Calculated properties

r²SCAN molecular dynamics run on GaN (space group P6_3mc, #186), gallium recoil atom, wurtzite structure, bonded to 4 N, 192-atom cell at 0 K, kicked about 3° off the line of one of its bonds, towards that neighbour, 3° from pointing at a bonded neighbour, 108° from the c axis, on a line that passes 0.1 Å from the N atom 1.9 Å ahead finished: maximum PKA displacement at a recoil energy of 11.9 eV = 1.19 Å, maximum PKA displacement at a recoil energy of 14.3 eV = 1.34 Å, maximum PKA displacement at a recoil energy of 17.2 eV = 1.52 Å, maximum PKA displacement at a recoil energy of 20.6 eV = 1.74 Å, maximum PKA displacement at a recoil energy of 24.8 eV = 2.10 Å, maximum PKA displacement at a recoil energy of 27.1 eV = 3.47 Å
r²SCAN molecular dynamics run on GaP (space group F-43m, #216), phosphorus recoil atom, bonded to 4 Ga, 144-atom cell at 0 K, kicked about 3° off [100], 52° from pointing at a bonded neighbour, on a line that passes 1.8 Å from the Ga atom 4.2 Å ahead finished: maximum PKA displacement at a recoil energy of 6.91 eV = 1.37 Å, maximum PKA displacement at a recoil energy of 9.95 eV = 2.33 Å, maximum PKA displacement at a recoil energy of 11.9 eV = 2.89 Å, maximum PKA displacement at a recoil energy of 13.1 eV = 4.66 Å, maximum PKA displacement at a recoil energy of 14.3 eV = 5.08 Å